Computed values

Formula & Case & Functional & Remark & Result \\
\hline
the gas-phase ion-pair formation e⁻ + W(CO)4(NCMe) → W(CO)3(NCMe)⁻ (rearranged) + CO⁺ + e⁻ & NCMe: acetonitrile & B2GP-PLYP-D3(BJ)//ωB97X-D3(BJ) & not checked against measurements & thermochemical threshold E$_{th}$(0 K) 13.93 eV \\
Ti on the Mo site at the tetragonal MoSi$_2$(110)‖β-Si$_3$N$_4$(0001) coincidence interface & solute coverage 1 atom per 0.53 nm², 3:1 coincidence cell, 29.9° rotation, Si$_3$N$_4$ strained 3.1% and 2.8% & GGA-PBEsol & the same calculation in r2SCAN missed its lab check; an idealized interface, with no sites tried inside the Si3N4; the fracture surfaces are metastable & free-surface minus interface segregation energy per solute atom (Rice-Wang, negative = embrittling), with the solute on the MoSi$_2$ fracture surface -0.49 eV \\